2H-germanium carbide; GFN1-xTB (tight binding); alloy formation energy referenced to the P63/mmc phases of germanium and carbon: 1044 meV per atom
Ge3C (space group Imm2); DFT-LDA (remark: doubtful: it includes the strain energy of another functional's geometry); alloy formation energy referenced to the P63/mmc phases of germanium and carbon: 413.2 meV per atom
C3 Ge1 (space group Imm2); GFN1-xTB (tight binding); alloy formation energy referenced to the P63/mmc phases of germanium and carbon: 1005 meV per atom